Simulation summary

According to Boltzmann equation in PET-MAD, on a structure that the potential relaxed and DFT didn't, Y$_{5}$Mg$_{4}$In$_{17}$Sn$_{4}$N$_{30}$ in P3 (temperature: 300, grain: 50) has a share of the heat-carrying phonons' scattering that is by four-phonon collisions at 300 K by the Boltzmann equation in a learned potential of 6.0 %, a free path beyond which half of the heat is carried at 300 K by the Boltzmann equation in a learned potential of 245.8 nm, a lattice thermal conductivity along a at 300 K by the Boltzmann equation in a learned potential of 22.87 W/(m K), a lattice thermal conductivity along b at 300 K by the Boltzmann equation in a learned potential of 22.87 W/(m K), a lattice thermal conductivity along c at 300 K by the Boltzmann equation in a learned potential of 15.35 W/(m K) and a mean lattice thermal conductivity in grains of 50 nm at 300 K by the Boltzmann equation in a learned potential of 5.40 W/(m K).
At the Boltzmann equation in PET-MAD, on a structure that the potential relaxed and DFT didn't level, KCdInP$_{2}$ in P3m1 (temperature: 300) shows a share of the heat-carrying phonons' scattering that is by four-phonon collisions at 300 K by the Boltzmann equation in a learned potential of 15.3 %, a free path beyond which half of the heat is carried at 300 K by the Boltzmann equation in a learned potential of 26.3 nm, a lattice thermal conductivity along a at 300 K by the Boltzmann equation in a learned potential of 3.57 W/(m K), a lattice thermal conductivity along b at 300 K by the Boltzmann equation in a learned potential of 3.57 W/(m K) and a lattice thermal conductivity along c at 300 K by the Boltzmann equation in a learned potential of 1.13 W/(m K).